Computed values

compound & symmetry & system & theory & remark & result \\
\hline
In3Te2 & R-3m & (0001) surface & r²SCAN & - & work function 4.2 eV \\
Bi$_{3}$Sc$_{10}$Te$_{3}$ & P$\bar{6}$2m, #189 & - & r2SCAN+rVV10 & - & E$_{f}$ -0.8 eV atom⁻¹ \\
SnCu$_{3}$Pt$_{4}$ & I4/mmm, #139 & - & r²SCAN & - & volume per atom 15 Å³/atom \\
Al$_{3}$GaN$_{4}$ & Pm, #6 & - & HSE06 & - & E$_{f}$ -1.3 eV atom⁻¹ \\
(100) Hg$_{2}$GeTe$_{4}$ surface & I$\bar{4}$, #82 & - & r²SCAN & - & specific surface energy 0.3 J/m² \\
Zr$_{5}$N$_{6}$ & C2/m, #12 & - & r²SCAN & - & magnetic moment per atom 0.0 μB/atom \\
Ti$_{3}$Zr$_{12}$Ba$_{16}$SiO$_{48}$ & I4mm, #107 & - & r2SCANh & - & calculated band gap E$_{g}$ 3.9 eV \\
(110) CuSrGe$_{3}$ surface & I4mm, #107 & - & r²SCAN & - & work function 3.9 eV \\
magnesium fluorosilicate (MgSiF$_{6}$) & R$\bar{3}$, #148 & - & r2SCAN+rVV10 & - & shear modulus μ 48 GPa; E 102 GPa \\
IrAg3 & Cmmm & - & r²SCAN & - & E$_{f}$ 0.2 eV atom⁻¹ \\
GdMgIn & P-62m & (11-21) surface & r²SCAN & on the GdIn side of (11−21), next to Gd and In & dissociation barrier of adsorbed N$_{2}$ (r2SCAN) 0.89 eV; dissociative chemisorption energy of N$_{2}$ with fragments on neighbouring sites at the r²SCAN level -2.08 eV \\
NiTi$_{2}$Si$_{2}$ & C2/m, #12 & - & r2SCAN with the RPA's correction & - & RPA-corrected average energy of a set of vacancies 1.72 eV \\